{"formula": "Mn2Al2SiGe", "sg": "#99", "case": "1/1 SL", "xc": "DFT (PBEsol)", "formation energy per atom [eV atom⁻¹]": -0.29}
{"formula": "TiRuNiAl", "sg": "#99", "xc": "DFT-LDA", "remark": "doubtful: it includes the strain energy of another functional's geometry", "formation energy per atom [eV atom⁻¹]": -0.64}
{"formula": "HfZrS2SeTe", "sg": "#6", "case": "2/2 SL", "xc": "r2SCAN meta-GGA", "remark": "doubtful: it includes the strain energy of another functional's geometry", "formation energy per atom [eV atom⁻¹]": -1.54}
{"formula": "AlAg", "sg": "#129", "xc": "DFT (PBEsol)", "formation energy per atom [eV atom⁻¹]": -0.10}
{"formula": "cubic perovskite barium germanate", "xc": "MACE-MPA-0 (machine-learned potential)", "formation energy per atom [eV atom⁻¹]": -2.20}
{"formula": "ZnCdSeTe", "sg": "#156", "case": "1/1 SL", "xc": "PBE+D3(BJ)", "remark": "doubtful: it includes the strain energy of another functional's geometry", "formation energy per atom [eV atom⁻¹]": -0.54}
{"formula": "indium monosulfide", "case": "ultrathin sheet", "xc": "BLYP", "remark": "doubtful: it includes the strain energy of another functional's geometry", "formation energy per atom [eV atom⁻¹]": -0.55}
{"formula": "NaLiTaNbO6", "sg": "#146", "case": "2/2 SL", "xc": "DFT (PBE)", "formation energy per atom [eV atom⁻¹]": -2.59}
{"formula": "Cr2Se2Te", "case": "sheet", "xc": "DFT-LDA", "formation energy per atom [eV atom⁻¹]": -0.16}
{"formula": "TiCrN2", "sg": "#123", "case": "1/1 SL", "xc": "vdW-DF-C09", "remark": "doubtful: it includes the strain energy of another functional's geometry", "formation energy per atom [eV atom⁻¹]": -1.54}
{"formula": "Ta2AsP", "sg": "Cm", "xc": "SevenNet-0 (machine-learned potential)", "formation energy per atom [eV atom⁻¹]": -0.69}
{"formula": "HfTiMo2CN3", "sg": "#156", "case": "2/2 SL", "xc": "DFT (PBE)", "formation energy per atom [eV atom⁻¹]": -0.67}
{"formula": "CdHg2Zn3S6", "sg": "#8", "xc": "r2SCAN meta-GGA", "formation energy per atom [eV atom⁻¹]": -0.65}
{"formula": "HfSn3Se4S4", "sg": "#166", "case": "2/2 SL", "xc": "r2SCAN meta-GGA", "formation energy per atom [eV atom⁻¹]": -0.71}
{"formula": "PbGeC2", "sg": "P63mc", "xc": "PBE+D3(BJ)", "formation energy per atom [eV atom⁻¹]": 1.07}
{"formula": "MoWO6", "sg": "#11", "case": "2/2 SL", "xc": "DFT-LDA", "formation energy per atom [eV atom⁻¹]": -2.37}